First-principles data

a learned potential, quasi-harmonic to first order, on a structure that the potential relaxed and DFT didn't run on YGaO3 [P6_3cm] finished: MLIP-predicted CLTE at T = 300 K, averaged over the three axes = 7.6 ppm/K, mean linear thermal expansion coefficient from 300 to 1000 K predicted by a machine-learning potential = 8.9 ppm/K, average Grüneisen parameter at 300 K from a machine-learning potential = 1.49, αV KT (300 K, ML potential) = 3.90 MPa/K, αa(300 K) from a machine-learned interatomic potential = 11.9 ppm/K, linear thermal expansion coefficient along the b axis at 300 K from a machine-learned potential = 11.9 ppm/K
a learned potential, quasi-harmonic to first order, on a structure that the potential relaxed and DFT didn't run on Mg3ZrNi8Ga3Ge [Pm-3m] finished: MLIP-predicted CLTE at T = 300 K, averaged over the three axes = 15.7 ppm/K, mean linear thermal expansion coefficient from 300 to 1000 K predicted by a machine-learning potential = 16.3 ppm/K, average Grüneisen parameter at 300 K from a machine-learning potential = 2.14, αV KT (300 K, ML potential) = 6.32 MPa/K, αa(300 K) from a machine-learned interatomic potential = 15.7 ppm/K, linear thermal expansion coefficient along the b axis at 300 K from a machine-learned potential = 15.7 ppm/K
a learned potential, quasi-harmonic to first order, on a structure that the potential relaxed and DFT didn't run on YWN3 [C2/c] finished: MLIP-predicted CLTE at T = 300 K, averaged over the three axes = 2.8 ppm/K, mean linear thermal expansion coefficient from 300 to 1000 K predicted by a machine-learning potential = 3.9 ppm/K, average Grüneisen parameter at 300 K from a machine-learning potential = 0.17, αV KT (300 K, ML potential) = 0.35 MPa/K
a learned potential, quasi-harmonic to first order, on a structure that the potential relaxed and DFT didn't run on TaON [P2_1/c] finished: MLIP-predicted CLTE at T = 300 K, averaged over the three axes = 4.0 ppm/K, mean linear thermal expansion coefficient from 300 to 1000 K predicted by a machine-learning potential = 5.1 ppm/K, average Grüneisen parameter at 300 K from a machine-learning potential = 1.26, αV KT (300 K, ML potential) = 3.45 MPa/K
a learned potential, quasi-harmonic to first order, on a structure that the potential relaxed and DFT didn't run on V2P2O7 [C2/c] finished: MLIP-predicted CLTE at T = 300 K, averaged over the three axes = 6.3 ppm/K, mean linear thermal expansion coefficient from 300 to 1000 K predicted by a machine-learning potential = 7.7 ppm/K, average Grüneisen parameter at 300 K from a machine-learning potential = 0.97, αV KT (300 K, ML potential) = 2.34 MPa/K
a learned potential, quasi-harmonic to first order, on a structure that the potential relaxed and DFT didn't run on PON [R-3] finished: MLIP-predicted CLTE at T = 300 K, averaged over the three axes = 8.4 ppm/K, average Grüneisen parameter at 300 K from a machine-learning potential = 0.33, αV KT (300 K, ML potential) = 0.54 MPa/K, αa(300 K) from a machine-learned interatomic potential = 3.0 ppm/K, linear thermal expansion coefficient along the b axis at 300 K from a machine-learned potential = 3.0 ppm/K, linear thermal expansion coefficient αc at 300 K calculated with a machine learning interatomic potential = 19.3 ppm/K
a learned potential, quasi-harmonic to first order, on a structure that the potential relaxed and DFT didn't run on Ti4Ag9C3 [R-3m] finished: MLIP-predicted CLTE at T = 300 K, averaged over the three axes = 14.0 ppm/K, average Grüneisen parameter at 300 K from a machine-learning potential = 2.16, αV KT (300 K, ML potential) = 5.18 MPa/K, αa(300 K) from a machine-learned interatomic potential = 11.8 ppm/K, linear thermal expansion coefficient along the b axis at 300 K from a machine-learned potential = 11.8 ppm/K, linear thermal expansion coefficient αc at 300 K calculated with a machine learning interatomic potential = 18.4 ppm/K
a learned potential, quasi-harmonic to first order, on a structure that the potential relaxed and DFT didn't run on HfO2 [P21/c] finished: MLIP-predicted CLTE at T = 300 K, averaged over the three axes = 5.5 ppm/K, mean linear thermal expansion coefficient from 300 to 1000 K predicted by a machine-learning potential = 6.7 ppm/K, average Grüneisen parameter at 300 K from a machine-learning potential = 1.20, αV KT (300 K, ML potential) = 3.23 MPa/K; vs experiment: HfO2 (phase not stated): linear thermal expansion coefficient = 6.45 10⁻⁶/K (293 to 1973 K)
a learned potential, quasi-harmonic to first order, on a structure that the potential relaxed and DFT didn't run on Cs2SrVF6 [Fm-3m] finished: MLIP-predicted CLTE at T = 300 K, averaged over the three axes = 15.0 ppm/K, mean linear thermal expansion coefficient from 300 to 1000 K predicted by a machine-learning potential = 16.2 ppm/K, average Grüneisen parameter at 300 K from a machine-learning potential = 1.26, αV KT (300 K, ML potential) = 2.64 MPa/K, αa(300 K) from a machine-learned interatomic potential = 15.0 ppm/K, linear thermal expansion coefficient along the b axis at 300 K from a machine-learned potential = 15.0 ppm/K
a learned potential, quasi-harmonic to first order, on a structure that the potential relaxed and DFT didn't run on Na6MgCl8 Suzuki phase finished: MLIP-predicted CLTE at T = 300 K, averaged over the three axes = 33.6 ppm/K, average Grüneisen parameter at 300 K from a machine-learning potential = 1.40, αV KT (300 K, ML potential) = 2.39 MPa/K, αa(300 K) from a machine-learned interatomic potential = 33.6 ppm/K, linear thermal expansion coefficient along the b axis at 300 K from a machine-learned potential = 33.6 ppm/K, linear thermal expansion coefficient αc at 300 K calculated with a machine learning interatomic potential = 33.6 ppm/K
a learned potential, quasi-harmonic to first order, on a structure that the potential relaxed and DFT didn't run on LiErPdSn [F-43m] finished: MLIP-predicted CLTE at T = 300 K, averaged over the three axes = 13.2 ppm/K, mean linear thermal expansion coefficient from 300 to 1000 K predicted by a machine-learning potential = 13.8 ppm/K, average Grüneisen parameter at 300 K from a machine-learning potential = 1.77, αV KT (300 K, ML potential) = 3.73 MPa/K, αa(300 K) from a machine-learned interatomic potential = 13.2 ppm/K, linear thermal expansion coefficient along the b axis at 300 K from a machine-learned potential = 13.2 ppm/K
a learned potential, quasi-harmonic to first order, on a structure that the potential relaxed and DFT didn't run on Sr4Re6O19 [I23] finished: MLIP-predicted CLTE at T = 300 K, averaged over the three axes = 4.8 ppm/K, mean linear thermal expansion coefficient from 300 to 1000 K predicted by a machine-learning potential = 5.9 ppm/K, average Grüneisen parameter at 300 K from a machine-learning potential = 0.77, αV KT (300 K, ML potential) = 1.83 MPa/K, αa(300 K) from a machine-learned interatomic potential = 4.8 ppm/K, linear thermal expansion coefficient along the b axis at 300 K from a machine-learned potential = 4.8 ppm/K
a learned potential, quasi-harmonic to first order, on a structure that the potential relaxed and DFT didn't run on Al4B6O15 [R3] finished: MLIP-predicted CLTE at T = 300 K, averaged over the three axes = 3.7 ppm/K, mean linear thermal expansion coefficient from 300 to 1000 K predicted by a machine-learning potential = 5.5 ppm/K, average Grüneisen parameter at 300 K from a machine-learning potential = 0.51, αV KT (300 K, ML potential) = 1.16 MPa/K, αa(300 K) from a machine-learned interatomic potential = 5.6 ppm/K, linear thermal expansion coefficient along the b axis at 300 K from a machine-learned potential = 5.6 ppm/K